Task: estimate the the RPA on formation and cohesion (on r2SCAN's orbitals) result for LiI [P63/mmc].
Answer: formation energy E_f at the RPA level -1.41 eV per atom and RPA cohesive energy 2.72 eV per atom
Experimentally, LiI (Fm-3m) has a cohesive energy of 529 kJ/mol, or 2.74 eV per atom (heats of formation). Experimentally, LiI (NaCl type, Fm-3m) has a formation enthalpy of -271.1 kJ/mol (298 K).

Task: estimate the the RPA on formation and cohesion (on r2SCAN's orbitals) result for Li3ScP2 [#164].
Answer: formation energy E_f at the RPA level -1.06 eV per atom and RPA cohesive energy 3.54 eV per atom

Task: estimate the the RPA on formation and cohesion (on r2SCAN's orbitals) result for TaRu [#10].
Answer: formation energy E_f at the RPA level -0.38 eV per atom and RPA cohesive energy 7.70 eV per atom

Task: estimate the the RPA on formation and cohesion (on r2SCAN's orbitals) result for La3Sc2AlO9 [#2].
Answer: formation energy E_f at the RPA level -3.73 eV per atom

Task: estimate the the RPA on formation and cohesion (on r2SCAN's orbitals) result for SrLaYHfO6 [#4].
Answer: formation energy E_f at the RPA level -3.71 eV per atom

Task: estimate the the RPA on formation and cohesion (on r2SCAN's orbitals) result for chalcopyrite MgSiAs2 (remark: from grey As).
Answer: formation energy E_f at the RPA level -0.41 eV per atom

Task: estimate the the RPA on formation and cohesion (on r2SCAN's orbitals) result for Pt2MnAl [#139] (remark: from α-Mn).
Answer: formation energy E_f at the RPA level -0.85 eV per atom

Task: estimate the the RPA on formation and cohesion (on r2SCAN's orbitals) result for YPdPt6Al4 [I4/mmm].
Answer: formation energy E_f at the RPA level -1.06 eV per atom and RPA cohesive energy 5.57 eV per atom

Task: estimate the the RPA on formation and cohesion (on r2SCAN's orbitals) result for theta-TaN [#187].
Answer: formation energy E_f at the RPA level -1.26 eV per atom and RPA cohesive energy 7.68 eV per atom
As measured, TaN (hexagonal) has a formation enthalpy of -251 kJ/mol (298 K). As measured, TaN (hexagonal, P-62m) has a cohesive energy of 7.8 eV per atom (atomization enthalpy at 298 K, thermochemical cycle).

Task: estimate the the RPA on formation and cohesion (on r2SCAN's orbitals) result for LiAlB4C4 [#186].
Answer: formation energy E_f at the RPA level -0.21 eV per atom and RPA cohesive energy 5.75 eV per atom

Q: What does the RPA on formation and cohesion (on r2SCAN's orbitals) give for alpha-MoSi2?
A: The formation energy E_f at the RPA level is -0.44 eV per atom and the RPA cohesive energy is 5.53 eV per atom.
In experiments on it, the formation enthalpy is -131.9 kJ/mol, or -0.4557 eV/atom (298 K).

Task: estimate the the RPA on formation and cohesion (on r2SCAN's orbitals) result for B4N4Se3 [#3].
Answer: formation energy E_f at the RPA level -0.93 eV per atom and RPA cohesive energy 5.34 eV per atom